Computed values

Task: estimate the rev-vdW-DF2 result for BBr3 on Mo(111) (remark: some starts fell apart, so it may be short-lived).
Answer: shortest bond from adsorbate Br to surface Mo 2.60 Å, shortest bond from adsorbate B to surface Mo 2.26 Å and longest Br-B bond length within the adsorbate 2.20 Å

Task: estimate the vdW-DF2 result for HBr adsorbed on bare β-Mo2N(001) (coverage 0.69 per nm², intact) (remark: the surface is metastable, as it has a lower form; at best metastable, as a reacted form is lower in r2SCAN+rVV10).
Answer: shortest bond from adsorbate Br to surface Mo 2.92 Å

Task: estimate the rev-vdW-DF2 result for SiBr3Cl adsorbed on Si-terminated Mo3Si(110).
Answer: shortest bond from adsorbate Br to surface Mo 2.92 Å, Cl-Si bond length within the adsorbate 2.04 Å and longest Si-Br bond length within the adsorbate 2.26 Å